{"compound": "PtSn₂/InGaAs₂ (001) metal-semiconductor junction", "method": "r²SCAN", "interfacial energy γ [J m⁻²]": 0.91}
{"compound": "In₆WO₁₂", "space_group": "R3̄, No. 148", "system": "antisite In on the W sublattice, in the growth environment that most promotes this defect", "method": "r²SCAN with HSE06 band edges", "remark": "further charges may be stable", "formation energy with the Fermi level at midgap [eV]": 3.89}
{"compound": "LaAuO₂", "space_group": "Immm, No. 71", "system": "Au-197 Moessbauer spectrometry", "method": "r²SCAN", "Mössbauer quadrupole splitting of gold [mm/s]": -4.67, "V_zz at the Au nucleus [×10²¹ V/m²]": -42.0, "Au quadrupolar asymmetry parameter η_Q": 0.55}
{"compound": "LaIrAl₄", "space_group": "Cmcm, No. 63", "system": "Ir-193 Moessbauer spectrometry", "method": "r²SCAN", "Mössbauer quadrupole splitting of iridium [mm/s]": 1.42, "V_zz at the Ir nucleus [×10²¹ V/m²]": 9.01, "Ir quadrupolar asymmetry parameter η_Q": 0.39}
{"compound": "K₂Fe₂Cl₇", "space_group": "C2/m, No. 12", "method": "r²SCAN+U+rVV10 shifted to the HSE06 gap", "index of refraction at 589 nm": 1.15}
{"compound": "LiAuI₄", "space_group": "P2₁/c, No. 14", "system": "Au-197 Moessbauer spectrometry", "method": "r²SCAN+rVV10", "Mössbauer quadrupole splitting of gold [mm/s]": 0.54, "V_zz at the Au nucleus [×10²¹ V/m²]": 4.73, "Au quadrupolar asymmetry parameter η_Q": 0.72}
{"compound": "ringwoodite (Mg₂SiO₄)", "system": "P on the Si site, in the growth environment that most promotes this defect", "method": "r²SCAN with HSE06 band edges", "defect formation energy ΔH_D,q (q = +1, E_F = E_V) [eV]": -3.13, "defect formation energy ΔH_D,q (q = -1, E_F = E_V) [eV]": 9.33}
{"compound": "AgCrP₂Se₆", "space_group": "C2, No. 5", "method": "r²SCAN+rVV10", "rms vibrational amplitude of P in the a direction at 298 K [Å]": 0.090, "root-mean-square displacement of phosphorus atoms along b at 298 K [Å]": 0.090, "rms displacement of P along c at 298 K [Å]": 0.108, "rms vibrational amplitude of Se in the a direction at 298 K [Å]": 0.105, "root-mean-square displacement of selenium atoms along b at 298 K [Å]": 0.105, "rms displacement of Se along c at 298 K [Å]": 0.119}
{"compound": "Sc₅Pb₃/AlN (0001) metal-semiconductor junction", "method": "r²SCAN", "interfacial energy γ [J m⁻²]": 1.23}
{"compound": "Bi₇Ta₃O₁₈", "space_group": "P1, No. 1", "system": "conduction electrons", "method": "r²SCAN + spin-orbit coupling", "highest power factor normalised by the relaxation time at 600 K [×10¹⁰ W/(m K² s)]": 6.3, "highest power factor normalised by the relaxation time at 900 K [×10¹⁰ W/(m K² s)]": 6.6}
{"compound": "CoRu₄Ir", "space_group": "Amm2, No. 38", "system": "Ir-193 Moessbauer spectrometry", "method": "r²SCAN", "Mössbauer quadrupole splitting of iridium [mm/s]": -0.02}
{"compound": "Co₂Ni₂Pt₅", "space_group": "C2/m, No. 12", "method": "r²SCAN + spin-orbit coupling", "magnetic anisotropy constant K [MJ/m³]": 3.03, "E_MAE [meV per magnetic atom]": 0.58, "anisotropy field B_a [T]": 10, "magnetic hardness parameter √(K/(μ₀M_s²))": 2.59, "upper bound on (BH)_max [kJ/m³]": 113}
{"compound": "rhombohedral perovskite LaAlO₃", "system": "complex of N on the O site and Hf on the Al site", "method": "r²SCAN", "remark": "Hf_Al–N_O(+5) is lower with its parts further apart; Hf_Al–N_O(+5) may not be converged; Hf_Al–N_O(+4) has rearranged away from the named sites; Hf_Al–N_O(+4) may not be converged", "(5+/4+) transition level above the valence band [eV]": -0.45}
{"compound": "Zr₂Pt₂Bi", "space_group": "P4/mbm, No. 127", "method": "r²SCAN", "V_zz at the Pt nucleus [×10²¹ V/m²]": -17.5, "Pt quadrupolar asymmetry parameter η_Q": 0.22}
{"compound": "AlInAs₂ (001) [zincblende (100)] on top of MgSiAs₂ (001), lattice match 2", "method": "r²SCAN+rVV10 with HSE06 band edges", "remark": "not checked against measurements", "valence-band offset (AlInAs₂ minus MgSiAs₂) [eV]": 0.16}
{"compound": "Ga₂TeSeS", "space_group": "Cc, No. 9", "method": "r²SCAN+rVV10 and r²SCAN", "hole effective mass including the polaron correction [m_0]": 0.99}
{"compound": "La₃Al₂CrO₉", "space_group": "P3̄m1, No. 164", "method": "r²SCAN + spin-orbit coupling", "orbital magnetic moment of chromium with spins along [0.08 0.17 1] [μB]": -0.021}
{"compound": "V₄AuGaC₂", "space_group": "P6̄m2, No. 187", "system": "Au-197 Moessbauer spectrometry", "method": "r²SCAN", "Mössbauer quadrupole splitting of gold [mm/s]": -2.08, "V_zz at the Au nucleus [×10²¹ V/m²]": -19.6, "Au quadrupolar asymmetry parameter η_Q": 0.00}
{"compound": "R-3 ZnTiO3(0001) on Cmcm TlI(010)", "method": "r²SCAN+rVV10 with HSE06 band edges", "conduction-band offset (ZnTiO₃ minus TlI) [eV]": 0.61}
{"compound": "CoNi", "space_group": "I41/amd", "experiment": "Co0.5Ni0.5 (alloy, Fm-3m): magnetic anisotropy constant = -0.0108 MJ/m³ (293 K, K1; composition in %)", "method": "r²SCAN + spin-orbit coupling", "magnetic anisotropy constant K [MJ/m³]": -0.065, "E_MAE [meV per magnetic atom]": -0.0043}
{"compound": "MgAu₂Ge", "space_group": "P2₁/m, No. 11", "method": "r²SCAN", "magnitude of e²qQ/h at the Au site [MHz]": 226, "maximum gold nuclear quadrupole resonance (NQR) frequency [MHz]": 115}
{"compound": "K₂Au₂PaTe₄", "space_group": "C2/m, No. 12", "system": "Au-197 Moessbauer spectrometry", "method": "r²SCAN+rVV10", "Mössbauer quadrupole splitting of gold [mm/s]": 4.50, "V_zz at the Au nucleus [×10²¹ V/m²]": 41.9, "Au quadrupolar asymmetry parameter η_Q": 0.28}
{"compound": "MgAu2Zn4", "space_group": "P42/mnm", "system": "197Au Mössbauer spectrum", "method": "r²SCAN", "Mössbauer quadrupole splitting of gold [mm/s]": 2.84, "V_zz at the Au nucleus [×10²¹ V/m²]": 26.7, "Au quadrupolar asymmetry parameter η_Q": 0.06}
{"compound": "SrPdSbO₆", "space_group": "P312, No. 149", "method": "HSE06", "calculated bandgap [eV]": 0.45}